DFT results

Task: estimate the SG4 result for Hf5NbIn2 (I4/mmm) (remark: doubtful: it includes the strain energy of another functional's geometry).
Answer: ΔE_f -0.1 eV atom⁻¹

Task: estimate the GGA-PBEsol result for La₄PdPt₇Ag₂Ga₆ (No. 121).
Answer: ΔE_f -0.8 eV atom⁻¹